Task: estimate the PBEsol (partly with r2SCAN force constants) + T-matrix and Boltzmann transport result for S on O's site in MgO in Fm-3m (neutral) (remark: the same calculation in r2SCAN missed its lab check).
Answer: κph (T = 300 K, n_def = 1 × 10¹⁷ cm⁻³) 54.2 W/(m·K), lattice thermal conductivity at room temperature for a defect concentration of 1 × 10¹⁸ cm⁻³ 54.0 W/(m·K), lattice thermal conductivity at room temperature for a defect concentration of 1 × 10¹⁹ cm⁻³ 52.2 W/(m·K), κph (T = 300 K, N_def = 1 × 10²⁰ cm⁻³) 42.1 W/(m·K) and κL at room temperature with 1 × 10²¹ defects/cm³ 23.9 W/(m·K)

Q: What does HSE06 (partly with r2SCAN force constants) + T-matrix and Boltzmann transport give for substitutional N on the As site in cubic BAs (neutral defects at 1e20 cm⁻³) (remark: the same calculation in r2SCAN missed its lab check)?
A: The κ_lat at room temperature with boundary scattering (L = 20 nm) is 19.9 W/(m·K), the κ_lat at room temperature with boundary scattering (L = 100 nm) is 58.0 W/(m·K) and the κ_lat at room temperature with boundary scattering (L = 1000 nm) is 139 W/(m·K).

Task: estimate the r2SCAN + T-matrix and Boltzmann transport result for substitutional O on the P site in cubic BP (1E20 defects/cc, defect charge +1, free-carrier scattering off) (remark: this method missed its lab check on dopants that give free carriers).
Answer: κ_lat at room temperature with boundary scattering (L = 20 nm) 26.6 W/(m·K), κ_lat at room temperature with boundary scattering (L = 100 nm) 60.3 W/(m·K) and κ_lat at room temperature with boundary scattering (L = 1000 nm) 117 W/(m·K)

Task: estimate the r2SCAN + T-matrix and Boltzmann transport result for Cl on As's site in zinc-blende GaAs in F-43m (charge +2, no free-carrier scattering, 1e20 defects/cm³) (remark: this method missed its lab check on dopants that give free carriers; the defect's scattering is probably a little low; rough, as a distortion around the defect is nearly unstable).
Answer: κ_lat at room temperature with boundary scattering (L = 20 nm) 5.30 W/(m·K), κ_lat at room temperature with boundary scattering (L = 100 nm) 9.21 W/(m·K) and κ_lat at room temperature with boundary scattering (L = 1000 nm) 13.7 W/(m·K)

Q: What does HSE06 (partly with r2SCAN force constants) + T-matrix and Boltzmann transport give for substitutional Mn on the Al site in wurtzite AlN in P63mc (charge state +2, 2 unpaired electrons, free-carrier scattering neglected, defect concentration 1 × 10²⁰ cm⁻³, directionally averaged) (remark: the same calculation in r2SCAN missed its lab check on dopants that give free carriers; the defect's scattering is probably a little low; leaves out scattering by the defect's spin or reorientation)?
A: The LTC at room temperature with the defect modelled solely by changes in interatomic force constants is 251 W/(m·K).

Q: What does r2SCAN + T-matrix and Boltzmann transport give for a Mg interstitial defect in cubic In2O3 (+2 charge state, excluding phonon scattering by free carriers) (remark: this method missed its lab check on dopants that give free carriers; the defect's scattering is probably a little low)?
A: The κph (T = 300 K, n_def = 1 × 10¹⁷ cm⁻³) is 13.4 W/(m·K), the lattice thermal conductivity at room temperature for a defect concentration of 1 × 10¹⁸ cm⁻³ is 13.4 W/(m·K), the lattice thermal conductivity at room temperature for a defect concentration of 1 × 10¹⁹ cm⁻³ is 13.2 W/(m·K), the κph (T = 300 K, N_def = 1 × 10²⁰ cm⁻³) is 11.5 W/(m·K) and the κL at room temperature with 1 × 10²¹ defects/cm³ is 7.56 W/(m·K).

Q: What does r2SCAN + T-matrix and Boltzmann transport give for substitutional Co on the Al site in zinc-blende AlAs in F-43m (q = -1, 2S = 3, no scattering by free electrons or holes) (remark: this method missed its lab check on dopants that give free carriers; the defect's scattering is probably a little low; leaves out scattering by the defect's spin or reorientation)?
A: The κph (T = 300 K, n_def = 1 × 10¹⁷ cm⁻³) is 100 W/(m·K), the lattice thermal conductivity at room temperature for a defect concentration of 1 × 10¹⁸ cm⁻³ is 99.6 W/(m·K), the lattice thermal conductivity at room temperature for a defect concentration of 1 × 10¹⁹ cm⁻³ is 92.3 W/(m·K), the κph (T = 300 K, N_def = 1 × 10²⁰ cm⁻³) is 60.6 W/(m·K) and the κL at room temperature with 1 × 10²¹ defects/cm³ is 25.0 W/(m·K).

Task: estimate the r2SCAN + T-matrix and Boltzmann transport result for substitutional Au on the C site in 4H-SiC (4H phase, 1×10²⁰ cm⁻³ defects on C h sites, charge state +3, without free-carrier scattering) (remark: this method missed its lab check on dopants that give free carriers; the defect's scattering is probably a little low).
Answer: in-plane (⊥ c) lattice thermal conductivity at room temperature 133 W/(m·K) and lattice thermal conductivity along the c axis at room temperature 121 W/(m·K)

Task: estimate the r2SCAN + T-matrix and Boltzmann transport result for substitutional As on the Al site in sapphire (Al2O3) (q = -2, As relaxed off-site, no electron–phonon scattering, defect density 1e20 cm⁻³, isotropic average) (remark: this method missed its lab check on dopants that give free carriers; the defect's scattering is probably a little low).
Answer: LTC at room temperature with the defect modelled solely by changes in interatomic force constants 27.8 W/(m·K)

Task: estimate the HSE06 (partly with r2SCAN force constants) + T-matrix and Boltzmann transport result for substitutional vanadium on the In site in ZB InP (charge q = 0, 2S = 2, n_def = 1×10²⁰ cm⁻³) (remark: the same calculation in r2SCAN missed its lab check; leaves out scattering by the defect's spin or reorientation).
Answer: κ_lat at room temperature with boundary scattering (L = 20 nm) 4.11 W/(m·K), κ_lat at room temperature with boundary scattering (L = 100 nm) 9.69 W/(m·K) and κ_lat at room temperature with boundary scattering (L = 1000 nm) 21.6 W/(m·K)

Task: estimate the r2SCAN + T-matrix and Boltzmann transport result for substitutional P on the N site in beta-Si3N4 in P63/m (6h N site, charge +1, 1 unpaired electron, no free-carrier scattering, 1e20 defects/cm³, averaged over directions) (remark: this method missed its lab check on dopants that give free carriers; the defect's scattering is probably a little low; leaves out scattering by the defect's spin or reorientation; this method makes the pure crystal's conductivity far too high).
Answer: LTC at room temperature with the defect modelled solely by changes in interatomic force constants 87.4 W/(m·K)

Q: What does r2SCAN + T-matrix and Boltzmann transport give for a Na interstitial defect in diamond-cubic Ge in Fd-3m (1E20 defects/cc, defect charge +1, free-carrier scattering off) (remark: this method missed its lab check on dopants that give free carriers)?
A: The κ_lat at room temperature with defect-induced IFC changes alone (defect mass set to zero) is 47.7 W/(m·K).

Q: What does PBEsol (partly with r2SCAN force constants) + T-matrix and Boltzmann transport give for substitutional F on the As site in cubic InAs in F-43m (zero net charge, vacancy-interstitial-type complex with fluorine off-center, concentration 1x10^20 cm^-3) (remark: the same calculation in r2SCAN missed its lab check; the host's gap nearly or wholly closes in this functional; rough, as an atom is too loosely held to be harmonic)?
A: The κ_lat at room temperature with the defects modeled as pure mass disorder is 18.8 W/(m·K) and the LTC at room temperature with the defect modelled solely by changes in interatomic force constants is 7.07 W/(m·K).

Task: estimate the r2SCAN + T-matrix and Boltzmann transport result for a vacant O lattice site in corundum-type Ga2O3 (neutral defects, 1 × 10²⁰ cm⁻³, directionally averaged) (remark: this method missed its lab check; may not be converged in the phonon mesh; the change in the bonds probably reaches beyond the atoms calculated; a lower structure may have been missed; this charge state may not be the stable one).
Answer: κ_lat at room temperature with boundary scattering (L = 20 nm) 5.53 W/(m·K), κ_lat at room temperature with boundary scattering (L = 100 nm) 8.31 W/(m·K) and κ_lat at room temperature with boundary scattering (L = 1000 nm) 11.7 W/(m·K)

Q: What does PBEsol (partly with r2SCAN force constants) + T-matrix and Boltzmann transport give for substitutional As on the Zn site in ZnInGaO4 in R3m (modeled as ordered, net charge +3 per defect, ignoring phonon scattering by free carriers, mean over all directions) (remark: the same calculation in r2SCAN missed its lab check on dopants that give free carriers; the defect's scattering is probably a little low; the real, disordered material conducts heat much less well)?
A: The κph (T = 300 K, n_def = 1 × 10¹⁷ cm⁻³) is 23.2 W/(m·K), the lattice thermal conductivity at room temperature for a defect concentration of 1 × 10¹⁸ cm⁻³ is 23.1 W/(m·K), the lattice thermal conductivity at room temperature for a defect concentration of 1 × 10¹⁹ cm⁻³ is 21.9 W/(m·K), the κph (T = 300 K, N_def = 1 × 10²⁰ cm⁻³) is 16.6 W/(m·K) and the κL at room temperature with 1 × 10²¹ defects/cm³ is 8.87 W/(m·K).

Task: estimate the HSE06 (partly with r2SCAN force constants) + T-matrix and Boltzmann transport result for a Zn interstitial defect in diamond (C) (+2 charge state, excluding phonon scattering by free carriers) (remark: the same calculation in r2SCAN missed its lab check on dopants that give free carriers; may not be converged in the phonon mesh; rough, as it's largely extrapolated to long waves; from a small supercell, whose images affect the defect strongly).
Answer: κL at room temperature with 1 × 10²¹ defects/cm³ 90.4 W/(m·K)

Q: What does PBEsol (partly with r2SCAN force constants) + T-matrix and Boltzmann transport give for substitutional Y on the Hf site in monoclinic HfO2 (-1 charge state, 1 × 10²⁰ defects per cm³, excluding scattering by free carriers, isotropic average) (remark: the same calculation in r2SCAN missed its lab check on dopants that give free carriers; the defect's scattering is probably a little low; the host's anharmonic force constants fit less well than usual)?
A: The LTC at room temperature with the defect modelled solely by changes in interatomic force constants is 12.6 W/(m·K).

Task: estimate the PBEsol (partly with r2SCAN force constants) + T-matrix and Boltzmann transport result for substitutional Er on the Sn site in tetragonal rutile SnO2 (-1 charge state, 1 × 10²⁰ defects per cm³, excluding scattering by free carriers, isotropic average) (remark: the same calculation in r2SCAN missed its lab check on dopants that give free carriers; the defect's scattering is probably a little low).
Answer: LTC at room temperature with the defect modelled solely by changes in interatomic force constants 32.8 W/(m·K)

Q: What does PBEsol (partly with r2SCAN force constants) + T-matrix and Boltzmann transport give for substitutional Sn on the Si site in zinc-blende GeSi (ordered model, charge q = 0) (remark: the same calculation in r2SCAN missed its lab check; the real, disordered material conducts heat much less well)?
A: The κph (T = 300 K, n_def = 1 × 10¹⁷ cm⁻³) is 108 W/(m·K), the lattice thermal conductivity at room temperature for a defect concentration of 1 × 10¹⁸ cm⁻³ is 103 W/(m·K), the lattice thermal conductivity at room temperature for a defect concentration of 1 × 10¹⁹ cm⁻³ is 83.0 W/(m·K), the κph (T = 300 K, N_def = 1 × 10²⁰ cm⁻³) is 48.6 W/(m·K) and the κL at room temperature with 1 × 10²¹ defects/cm³ is 20.1 W/(m·K).

Q: What does HSE06 (partly with r2SCAN force constants) + T-matrix and Boltzmann transport give for Ge on P's site in zinc-blende GaP in F-43m (charge -1, no free-carrier scattering, 1e20 defects/cm³) (remark: the same calculation in r2SCAN missed its lab check on dopants that give free carriers; the defect's scattering is probably a little low)?
A: The κ_lat at room temperature with boundary scattering (L = 20 nm) is 7.20 W/(m·K), the κ_lat at room temperature with boundary scattering (L = 100 nm) is 17.0 W/(m·K) and the κ_lat at room temperature with boundary scattering (L = 1000 nm) is 37.1 W/(m·K).

Q: What does HSE06 (partly with r2SCAN force constants) + T-matrix and Boltzmann transport give for substitutional P on the N site in w-InN (neutral defects, 1 × 10²⁰ cm⁻³, directionally averaged) (remark: the same calculation in r2SCAN missed its lab check)?
A: The κ_lat at room temperature with the defects modeled as pure mass disorder is 129 W/(m·K) and the LTC at room temperature with the defect modelled solely by changes in interatomic force constants is 79.7 W/(m·K).

Task: estimate the HSE06 (partly with r2SCAN force constants) + T-matrix and Boltzmann transport result for substitutional P on the N site in cubic BN (neutral charge state) (remark: the same calculation in r2SCAN missed its lab check).
Answer: κph (T = 300 K, n_def = 1 × 10¹⁷ cm⁻³) 904 W/(m·K), lattice thermal conductivity at room temperature for a defect concentration of 1 × 10¹⁸ cm⁻³ 894 W/(m·K), lattice thermal conductivity at room temperature for a defect concentration of 1 × 10¹⁹ cm⁻³ 817 W/(m·K), κph (T = 300 K, N_def = 1 × 10²⁰ cm⁻³) 558 W/(m·K) and κL at room temperature with 1 × 10²¹ defects/cm³ 266 W/(m·K)

Task: estimate the HSE06 (partly with r2SCAN force constants) + T-matrix and Boltzmann transport result for O on Sb's site in AlSb in F-43m (charge -1, O relaxed off the site, no free-carrier scattering) (remark: the same calculation in r2SCAN missed its lab check on dopants that give free carriers; the defect's scattering is probably a little low; rough, as it's largely extrapolated to long waves).
Answer: κL at room temperature with 1 × 10²¹ defects/cm³ 3.31 W/(m·K)

Q: What does r2SCAN + T-matrix and Boltzmann transport give for a vacancy on Zn's site in wurtzite ZnO in P63mc (charge -2, no free-carrier scattering, averaged over directions) (remark: this method missed its lab check on dopants that give free carriers; the defect's scattering is probably a little low; a lower structure may have been missed; this charge state may not be the stable one; rough, as an atom is too loosely held to be harmonic)?
A: The κph (T = 300 K, n_def = 1 × 10¹⁷ cm⁻³) is 48.0 W/(m·K), the lattice thermal conductivity at room temperature for a defect concentration of 1 × 10¹⁸ cm⁻³ is 47.1 W/(m·K), the lattice thermal conductivity at room temperature for a defect concentration of 1 × 10¹⁹ cm⁻³ is 41.0 W/(m·K), the κph (T = 300 K, N_def = 1 × 10²⁰ cm⁻³) is 22.6 W/(m·K) and the κL at room temperature with 1 × 10²¹ defects/cm³ is 7.14 W/(m·K).